Computed values

TiN (100), bare, bis(cyclopentadienyl)ruthenium adsorbed on a full inhibitor layer of ethanol (bound by EtOH → C2H5O* + ½ H2; 6.7 per nm²), 1.78 nm² supercell by r2SCAN+rVV10 -> shortest distance from the molecule's H to an inhibitor's H 2.16 Å, height of the precursor's Ru above the undisturbed layer's top heavy atom 3.1 Å, net Bader charge of the adsorbed molecule 0.00 e
clean (110) facet of W, tetrakis(dimethylamido)molybdenum adsorbed on a full inhibitor layer of acetic acid (bound by AcOH → C2H3O2* + ½ H2; 7.4 per nm²), 1.48 nm² supercell by r2SCAN+rVV10 -> shortest distance from the molecule's H to an inhibitor's H 2.26 Å, height of the precursor's Mo above the undisturbed layer's top heavy atom 4.6 Å, net Bader charge of the adsorbed molecule 0.07 e
clean (0001) facet of Ru, (1-ethyl-1,4-cyclohexadiene)(ethylbenzene)ruthenium adsorbed on a full inhibitor layer of butanethiol (bound by BuSH → C4H9S* + ½ H2; 5.7 per nm²), 1.57 nm² supercell by r2SCAN+rVV10 -> shortest distance from the molecule's H to an inhibitor's H 2.20 Å, height of the precursor's Ru above the undisturbed layer's top heavy atom 3.7 Å, net Bader charge of the adsorbed molecule 0.01 e
bare Cu(111), tetrakis(dimethylamido)hafnium adsorbed on a full inhibitor layer of hexanethiol (bound by HexSH → C6H13S* + ½ H2; 6.1 per nm²), 1.48 nm² cell by r2SCAN+rVV10 -> shortest distance from the molecule's H to an inhibitor's H 2.32 Å, height of the precursor's Hf above the undisturbed layer's top heavy atom 4.3 Å, net Bader charge of the adsorbed molecule 0.01 e
bare Mo(110), bis(ethylbenzene)molybdenum adsorbed on a full inhibitor layer of 3-hexyne (bound by hexyne → C6H9* + ½ H2; 3.3 per nm²), less one molecule per cell,, 1.54 nm² cell by r2SCAN+rVV10 -> shortest distance from the molecule's H to an inhibitor's H 2.12 Å, height of the precursor's Mo above the undisturbed layer's top heavy atom 2.6 Å, net Bader charge of the adsorbed molecule 0.17 e
non-crystalline HfO2 with 6.7 surface OH groups per square nanometer, (cyclopentadienyl)tris(dimethylamido)hafnium adsorbed on a full inhibitor layer of acetylacetone (enol) (bound by Hacac + OH* → C5H7O2* + H2O; 3.3 per nm²), less one molecule per cell,, 1.19 nm² supercell by r2SCAN+rVV10 (remark: one patch of a glass that a learned potential made) -> shortest distance from the molecule's H to an inhibitor's H 2.11 Å, height of the precursor's Hf above the undisturbed layer's top heavy atom 2.2 Å, net Bader charge of the adsorbed molecule 0.00 e
amorphous Al2O3 with 7.2 OH per nm², bis(tert-butylimido)bis(dimethylamido)molybdenum adsorbed on a full inhibitor layer of butylphosphonic acid (bound by BuPO3H2 + OH* → PC4H10O3* + H2O; 5.4 per nm²), less one molecule per cell,, 1.11 nm² cell by r2SCAN+rVV10 (remark: crowded by its periodic images; one patch of a glass that a learned potential made; the reference layer relaxed to a lower form; the slab has a lower form) -> shortest distance from the molecule's H to an inhibitor's H 2.11 Å, height of the precursor's Mo above the undisturbed layer's top heavy atom 0.7 Å, net Bader charge of the adsorbed molecule 0.02 e